Simulation summary

| crystal | system | functional | remark | log10 of an upper bound on the high-pressure rate constant in s⁻¹ at 200 °C | log10 of an upper bound on the high-pressure rate constant in s⁻¹ at 300 °C | log10 of an upper bound on the high-pressure rate constant in s⁻¹ at 400 °C |
|---|---|---|---|---|---|---|
| the gas-phase reaction Si(OMe)3(hfac) → Si(OMe)3 + hfac | hfac: hexafluoroacetylacetonato | a collision-limit estimate on CCSD(T)//PBE0-D3(BJ) | not checked against measurements | -30.9 | -21.8 | -15.4 |
| gas-phase reaction GaCl2(dmae) → GaCl2 + dmae | dmae: 2-dimethylaminoethoxo | a collision-limit estimate on CCSD(T)//PBE0-D3(BJ) | not checked against measurements | -33.6 | -24.1 | -17.5 |
| gas-phase reaction SiH3I → SiH3 + I | - | a collision-limit estimate on ωB97M(2)//PBE0-D3(BJ) | not checked against measurements | -17.6 | -11.6 | -7.5 |
| gas-phase reaction ZnH(OSiMe3) → ZnH + OSiMe3 | - | a collision-limit estimate on ωB97M(2)//PBE0-D3(BJ) | not checked against measurements | -32.9 | -24.0 | -17.8 |
| gas-phase reaction [Al(SMe)3]2 → 2 Al(SMe)3 | - | a collision-limit estimate on CCSD(T)//PBE0-D3(BJ) | not checked against measurements | 1.7 | 4.8 | 6.9 |
| the gas-phase reaction BiMe2(NiPr2) → BiMe2 + NiPr2 | - | a collision-limit estimate on ωB97M(2)//PBE0-D3(BJ) | not checked against measurements | -0.2 | 3.2 | 5.6 |
| the gas-phase reaction W(tBu)F5 → WF5 + tBu | - | a collision-limit estimate on r2SCAN-D4//PBE0-D3(BJ) | not checked against measurements | 1.5 | 4.9 | 7.2 |
| gas-phase reaction GeMe3Cl → GeMe2Cl + Me | - | a collision-limit estimate on PBE0-D3(BJ) | not checked against measurements | -17.1 | -10.8 | -6.4 |
| the gas-phase reaction W(NtBu)2Cl2 → W(NtBu)2Cl + Cl | - | a collision-limit estimate on r2SCAN-D4//PBE0-D3(BJ) | not checked against measurements | -31.6 | -23.0 | -16.9 |
| gas-phase reaction ScCl2(NiPr2) → ScCl2 + NiPr2 | - | a collision-limit estimate on r2SCAN-D4//PBE0-D3(BJ) | not checked against measurements | -21.0 | -13.9 | -8.9 |
| the gas-phase reaction SiF3(OEt) → SiF3 + OEt | - | a collision-limit estimate on PBE0-D3(BJ) | not checked against measurements | -34.9 | -25.3 | -18.6 |
| gas-phase reaction TeCl(OEt) → TeCl + OEt | - | a collision-limit estimate on ωB97M(2)//PBE0-D3(BJ) | not checked against measurements; spin-orbit coupling is treated only roughly | -6.7 | -2.3 | 0.8 |
| gas-phase reaction Zr(nPr)(NMe2)3 → Zr(NMe2)3 + nPr | - | a collision-limit estimate on CCSD(T)//PBE0-D3(BJ) | not checked against measurements | -12.2 | -6.6 | -2.7 |
| gas-phase reaction Ni(C2H4)(CO)3 → Ni(CO)3 + C2H4 | - | a collision-limit estimate on CCSD(T)//PBE0-D3(BJ) | not checked against measurements | 8.2 | 9.8 | 11.0 |
| gas-phase reaction BCl2(NH2) → BCl2 + NH2 | - | a collision-limit estimate on r2SCAN-D4//PBE0-D3(BJ) | not checked against measurements | -40.1 | -29.8 | -22.6 |
| gas-phase reaction [AlMe2I]2 → 2 AlMe2I | - | a collision-limit estimate on PBE0-D3(BJ) | not checked against measurements | 6.0 | 8.3 | 9.9 |